{"compound": "O-site N dopant in a-InGaZnO4", "system": "O site originally coordinated by Ga (1.89 Å), Zn (1.95 Å) and In (2.12 Å)", "method": "hybrid DFT (HSE06)", "remark": "a learned potential made the glass; not checked against measurements, and a related check on crystals missed; a single hole may be bound too weakly; one site in one model", "(0/-1) defect level below the bottom of the conduction band [eV]": 0.91, "acceptor ionization energy (0/-1) [eV]": 1.49}